{"compound": "MoSeTe", "space_group": "P3m1, trigonal", "method": "HSE06 hybrid DFT", "calculated min. direct gap [eV]": 1.302}
{"compound": "Ge2BiSb3Te8", "space_group": "Pm, monoclinic", "method": "HSE06@PBE", "remark": "doubtful: the step to a band edge, which was taken from another method's bands, may not hold here", "calculated min. direct gap [eV]": 0.492}